DFT results

## free-standing TiO2 in the rutile structure (P42/mnm, (101) slab, thickness = 6 cation layers), 5 adsorbed H2O per face in a 2×1 cell (50 Å²)
r2SCAN+rVV10 results
remark: not checked against measurements
surface stress along the 9.17 Å cell edge (tensile positive): -0.45 N/m
surface stress in the in-plane direction orthogonal to the 9.17 Å edge of the surface cell (positive values tensile): -1.29 N/m
unsigned shear surface stress along the cell's 9.17 Å side: 0.02 N/m